Computed values

1. RuTiSi (space group #62), r2SCAN structure, axes b < a < c: r2SCAN + Boltzmann transport with a constant mean free path (remark: this method missed its lab check; the mean Hall coefficient's sign depends on the scattering that is assumed) low-field ordinary Hall constant at 295 K for a field applied along the a direction (positive if hole-like) 7.55 ×10⁻¹⁰ m³/C, weak-field ordinary Hall coefficient at 295 K with the magnetic field along the b axis -18.6 ×10⁻¹⁰ m³/C, 295 K low-field ordinary Hall coefficient (B along c, electrons negative, holes positive) -22.3 ×10⁻¹⁰ m³/C, orientationally averaged weak-field ordinary Hall coefficient at 295 K -11.1 ×10⁻¹⁰ m³/C
2. C16 NiZr2 (space group #140), r2SCAN structure: HSE06 + Boltzmann transport with a constant relaxation time (remark: the same calculation in r2SCAN missed its lab check on Hall coefficients for a constant mean free path; the mean Hall coefficient's sign depends on the scattering that is assumed) low-field ordinary Hall constant at 295 K for a field applied along the a direction (positive if hole-like) 0.870 ×10⁻¹⁰ m³/C, 295 K low-field ordinary Hall coefficient (B along c, electrons negative, holes positive) -3.37 ×10⁻¹⁰ m³/C, orientationally averaged weak-field ordinary Hall coefficient at 295 K -0.543 ×10⁻¹⁰ m³/C
3. BaRu2P2 (space group I4/mmm), r2SCAN structure: r2SCAN + Boltzmann transport with a constant relaxation time (remark: this method missed its lab check on Hall coefficients for a constant mean free path) low-field ordinary Hall constant at 295 K for a field applied along the a direction (positive if hole-like) 4.42 ×10⁻¹⁰ m³/C, 295 K low-field ordinary Hall coefficient (B along c, electrons negative, holes positive) -6.32 ×10⁻¹⁰ m³/C, orientationally averaged weak-field ordinary Hall coefficient at 295 K 0.838 ×10⁻¹⁰ m³/C
4. Al2PtLi (space group #225), r2SCAN structure: PBEsol + Boltzmann transport with a constant relaxation time (remark: the same calculation in r2SCAN missed its lab check on Hall coefficients for a constant mean free path) ordinary RH (295 K, B → 0) 1.73 ×10⁻¹⁰ m³/C
5. ScRh3C (space group Pm-3m), r2SCAN structure: r2SCAN with spin–orbit coupling + Boltzmann transport with a constant relaxation time (remark: the same calculation in r2SCAN missed its lab check on Hall coefficients for a constant mean free path; its Fermi surface is small, so slight doping could change this greatly) ordinary RH (295 K, B → 0) 233 ×10⁻¹⁰ m³/C
6. Pb3Ba5 (space group #140), r2SCAN structure: HSE06 + Boltzmann transport with a constant mean free path (remark: the same calculation in r2SCAN missed its lab check; the structure isn't fully relaxed; its Fermi surface is small, so slight doping could change this greatly; so anisotropic that a polycrystal's value can lie far from the mean) low-field ordinary Hall constant at 295 K for a field applied along the a direction (positive if hole-like) -133 ×10⁻¹⁰ m³/C, 295 K low-field ordinary Hall coefficient (B along c, electrons negative, holes positive) 271 ×10⁻¹⁰ m³/C, orientationally averaged weak-field ordinary Hall coefficient at 295 K 1.77 ×10⁻¹⁰ m³/C
7. rock salt InTe, r2SCAN structure: HSE06 + Boltzmann transport with a constant relaxation time (remark: the same calculation in r2SCAN missed its lab check on Hall coefficients for a constant mean free path; without dispersion, so weakly bound layers or chains may lie too far apart) ordinary RH (295 K, B → 0) -3.78 ×10⁻¹⁰ m³/C
8. PdTe2 (space group #164): RPBE + Boltzmann transport with electron-phonon scattering (remark: the same calculation in r2SCAN missed its lab check on Hall coefficients for a constant mean free path; without dispersion, so weakly bound layers or chains may lie too far apart) low-field ordinary Hall constant at 295 K for a field applied along the a direction (positive if hole-like) -2.10 ×10⁻¹⁰ m³/C, 295 K low-field ordinary Hall coefficient (B along c, electrons negative, holes positive) -3.30 ×10⁻¹⁰ m³/C, orientationally averaged weak-field ordinary Hall coefficient at 295 K -2.50 ×10⁻¹⁰ m³/C, phonon-limited μH at 295 K (from directional averages) 9.6 cm²/(V s)
9. CaAuGa (space group Pnma), r2SCAN structure, axes b < a < c: r2SCAN with spin–orbit coupling + Boltzmann transport with a constant mean free path (remark: the same calculation in r2SCAN missed its lab check; the mean Hall coefficient's sign depends on the scattering that is assumed) low-field ordinary Hall constant at 295 K for a field applied along the a direction (positive if hole-like) 1.51 ×10⁻¹⁰ m³/C, weak-field ordinary Hall coefficient at 295 K with the magnetic field along the b axis -2.36 ×10⁻¹⁰ m³/C, 295 K low-field ordinary Hall coefficient (B along c, electrons negative, holes positive) -4.11 ×10⁻¹⁰ m³/C, orientationally averaged weak-field ordinary Hall coefficient at 295 K -1.65 ×10⁻¹⁰ m³/C
10. Zn2La (space group #74), r2SCAN structure, axes a < c < b: r2SCAN + Boltzmann transport with a constant relaxation time (remark: this method missed its lab check on Hall coefficients for a constant mean free path) low-field ordinary Hall constant at 295 K for a field applied along the a direction (positive if hole-like) 0.399 ×10⁻¹⁰ m³/C, weak-field ordinary Hall coefficient at 295 K with the magnetic field along the b axis -2.00 ×10⁻¹⁰ m³/C, 295 K low-field ordinary Hall coefficient (B along c, electrons negative, holes positive) 3.39 ×10⁻¹⁰ m³/C, orientationally averaged weak-field ordinary Hall coefficient at 295 K 0.598 ×10⁻¹⁰ m³/C
11. CaNi4Sn2 (space group I4/mcm), r2SCAN structure: HSE06 + Boltzmann transport with a constant relaxation time (remark: the same calculation in r2SCAN missed its lab check on Hall coefficients for a constant mean free path; so anisotropic that a polycrystal's value can lie far from the mean) low-field ordinary Hall constant at 295 K for a field applied along the a direction (positive if hole-like) -0.775 ×10⁻¹⁰ m³/C, 295 K low-field ordinary Hall coefficient (B along c, electrons negative, holes positive) -3.09 ×10⁻¹⁰ m³/C, orientationally averaged weak-field ordinary Hall coefficient at 295 K -1.55 ×10⁻¹⁰ m³/C
12. BaPd2As2 (space group I4/mmm), r2SCAN structure: HSE06 + Boltzmann transport with a constant relaxation time (remark: the same calculation in r2SCAN missed its lab check on Hall coefficients for a constant mean free path; a component's sign depends on the scattering that is assumed; so anisotropic that a polycrystal's value can lie far from the mean) low-field ordinary Hall constant at 295 K for a field applied along the a direction (positive if hole-like) 1.50 ×10⁻¹⁰ m³/C, 295 K low-field ordinary Hall coefficient (B along c, electrons negative, holes positive) 1.62 ×10⁻¹⁰ m³/C, orientationally averaged weak-field ordinary Hall coefficient at 295 K 1.54 ×10⁻¹⁰ m³/C
13. Rh2Si (space group Pnma), r2SCAN structure, axes b < a < c: HSE06 + Boltzmann transport with a constant relaxation time (remark: the same calculation in r2SCAN missed its lab check on Hall coefficients for a constant mean free path) low-field ordinary Hall constant at 295 K for a field applied along the a direction (positive if hole-like) -0.278 ×10⁻¹⁰ m³/C, weak-field ordinary Hall coefficient at 295 K with the magnetic field along the b axis -3.35 ×10⁻¹⁰ m³/C, 295 K low-field ordinary Hall coefficient (B along c, electrons negative, holes positive) -3.87 ×10⁻¹⁰ m³/C, orientationally averaged weak-field ordinary Hall coefficient at 295 K -2.50 ×10⁻¹⁰ m³/C
14. Ta2Se (space group #129), r2SCAN structure: HSE06 + Boltzmann transport with a constant relaxation time (remark: the same calculation in r2SCAN missed its lab check on Hall coefficients for a constant mean free path; without dispersion, so weakly bound layers or chains may lie too far apart; the mean Hall coefficient's sign depends on the scattering that is assumed; so anisotropic that a polycrystal's value can lie far from the mean) low-field ordinary Hall constant at 295 K for a field applied along the a direction (positive if hole-like) 0.425 ×10⁻¹⁰ m³/C, 295 K low-field ordinary Hall coefficient (B along c, electrons negative, holes positive) 4.65 ×10⁻¹⁰ m³/C, orientationally averaged weak-field ordinary Hall coefficient at 295 K 1.83 ×10⁻¹⁰ m³/C
15. Rh3LaSi2 (space group #74), r2SCAN structure, axes c < a < b: LAK + Boltzmann transport with a constant relaxation time (remark: the same calculation in r2SCAN missed its lab check on Hall coefficients for a constant mean free path; so anisotropic that a polycrystal's value can lie far from the mean) low-field ordinary Hall constant at 295 K for a field applied along the a direction (positive if hole-like) 5.34 ×10⁻¹⁰ m³/C, weak-field ordinary Hall coefficient at 295 K with the magnetic field along the b axis 24.4 ×10⁻¹⁰ m³/C, 295 K low-field ordinary Hall coefficient (B along c, electrons negative, holes positive) 24.7 ×10⁻¹⁰ m³/C, orientationally averaged weak-field ordinary Hall coefficient at 295 K 18.2 ×10⁻¹⁰ m³/C
16. PdCa3 (space group #62), r2SCAN structure, axes c < a < b: r2SCAN + Boltzmann transport with a constant mean free path (remark: this method missed its lab check; the mean Hall coefficient's sign depends on the scattering that is assumed; the bands' parts of the mean Hall coefficient nearly cancel, so unequal scattering could change even its sign) low-field ordinary Hall constant at 295 K for a field applied along the a direction (positive if hole-like) 1.66 ×10⁻¹⁰ m³/C, weak-field ordinary Hall coefficient at 295 K with the magnetic field along the b axis 1.16 ×10⁻¹⁰ m³/C, 295 K low-field ordinary Hall coefficient (B along c, electrons negative, holes positive) 6.21 ×10⁻¹⁰ m³/C, orientationally averaged weak-field ordinary Hall coefficient at 295 K 3.01 ×10⁻¹⁰ m³/C
17. CaCdSn (space group P-62m), r2SCAN structure: HSE06 + Boltzmann transport with a constant mean free path (remark: the same calculation in r2SCAN missed its lab check; its Fermi surface is small, so slight doping could change this greatly; the mean Hall coefficient's sign depends on the scattering that is assumed) low-field ordinary Hall constant at 295 K for a field applied along the a direction (positive if hole-like) -57.5 ×10⁻¹⁰ m³/C, 295 K low-field ordinary Hall coefficient (B along c, electrons negative, holes positive) -157 ×10⁻¹⁰ m³/C, orientationally averaged weak-field ordinary Hall coefficient at 295 K -90.8 ×10⁻¹⁰ m³/C
18. β-Pd3Nb, r2SCAN structure, axes c < a < b: LAK + Boltzmann transport with a constant mean free path (remark: the same calculation in r2SCAN missed its lab check; a component's sign depends on the scattering that is assumed; so anisotropic that a polycrystal's value can lie far from the mean) low-field ordinary Hall constant at 295 K for a field applied along the a direction (positive if hole-like) 3.11 ×10⁻¹⁰ m³/C, weak-field ordinary Hall coefficient at 295 K with the magnetic field along the b axis -2.63 ×10⁻¹⁰ m³/C, 295 K low-field ordinary Hall coefficient (B along c, electrons negative, holes positive) 4.52 ×10⁻¹⁰ m³/C, orientationally averaged weak-field ordinary Hall coefficient at 295 K 1.67 ×10⁻¹⁰ m³/C
19. Zr2NiAs2 (space group P63/mmc), r2SCAN structure: HSE06 + Boltzmann transport with a constant relaxation time (remark: the same calculation in r2SCAN missed its lab check on Hall coefficients for a constant mean free path) low-field ordinary Hall constant at 295 K for a field applied along the a direction (positive if hole-like) -38.4 ×10⁻¹⁰ m³/C, 295 K low-field ordinary Hall coefficient (B along c, electrons negative, holes positive) -28.5 ×10⁻¹⁰ m³/C, orientationally averaged weak-field ordinary Hall coefficient at 295 K -35.1 ×10⁻¹⁰ m³/C
20. Li2La2Ge3 (space group Cmcm), r2SCAN structure, axes a < c < b: PBEsol + Boltzmann transport with a constant mean free path (remark: the same calculation in r2SCAN missed its lab check; a component's sign depends on the scattering that is assumed; so anisotropic that a polycrystal's value can lie far from the mean) low-field ordinary Hall constant at 295 K for a field applied along the a direction (positive if hole-like) -9.65 ×10⁻¹⁰ m³/C, weak-field ordinary Hall coefficient at 295 K with the magnetic field along the b axis 1.26 ×10⁻¹⁰ m³/C, 295 K low-field ordinary Hall coefficient (B along c, electrons negative, holes positive) 25.5 ×10⁻¹⁰ m³/C, orientationally averaged weak-field ordinary Hall coefficient at 295 K 5.70 ×10⁻¹⁰ m³/C
21. AlHf2 (space group #140), r2SCAN structure: r2SCAN with spin–orbit coupling + Boltzmann transport with a constant relaxation time (remark: the same calculation in r2SCAN missed its lab check on Hall coefficients for a constant mean free path; so anisotropic that a polycrystal's value can lie far from the mean) low-field ordinary Hall constant at 295 K for a field applied along the a direction (positive if hole-like) 1.75 ×10⁻¹⁰ m³/C, 295 K low-field ordinary Hall coefficient (B along c, electrons negative, holes positive) 6.36 ×10⁻¹⁰ m³/C, orientationally averaged weak-field ordinary Hall coefficient at 295 K 3.29 ×10⁻¹⁰ m³/C
22. HfB12 (space group #225), r2SCAN structure: r2SCAN + Boltzmann transport with a constant relaxation time (remark: this method missed its lab check on Hall coefficients for a constant mean free path) ordinary RH (295 K, B → 0) -2.42 ×10⁻¹⁰ m³/C
23. LaB6 (space group Pm-3m), r2SCAN structure: r2SCAN + Boltzmann transport with a constant mean free path (remark: this method missed its lab check) ordinary RH (295 K, B → 0) -1.46 ×10⁻¹⁰ m³/C
24. OsSc3C4 (space group #71), r2SCAN structure, axes a < b < c: LAK + Boltzmann transport with a constant relaxation time (remark: the same calculation in r2SCAN missed its lab check on Hall coefficients for a constant mean free path; the mean Hall coefficient's sign depends on the scattering that is assumed; so anisotropic that a polycrystal's value can lie far from the mean) low-field ordinary Hall constant at 295 K for a field applied along the a direction (positive if hole-like) -2.20 ×10⁻¹⁰ m³/C, weak-field ordinary Hall coefficient at 295 K with the magnetic field along the b axis 4.11 ×10⁻¹⁰ m³/C, 295 K low-field ordinary Hall coefficient (B along c, electrons negative, holes positive) -0.557 ×10⁻¹⁰ m³/C, orientationally averaged weak-field ordinary Hall coefficient at 295 K 0.452 ×10⁻¹⁰ m³/C